DFT results

Crystal; System; Functional; Density of states N(E) averaged over approximately EF ± 0.4 eV [states/eV per atom]
romarchite (SnO); Tl-for-Sn substitution, substituted fraction x = 1/16; DFT-LDA; 0.090